According to r²SCAN+rVV10, a surface Cu atom (bonded to H and 8 Cu, and to Si of the adsorbate; 0.1 Å above the adsorbate-free surface's top heavy atom; one of 2 alike) beside the adsorbed product of the step SiH2Cl2 → SiH2Cl* + Cl* on bare Cu(100) (coverage 0.99 per nm²) (remark: the product may have lower forms) has a copper–hydrogen bond length of 1.67 Å, a lower end of the Cu–Cu bond-length range of 2.45 Å, a longest Cu–Cu bond length of 2.75 Å and a surface–adsorbate Cu–Si bond length of 2.37 Å.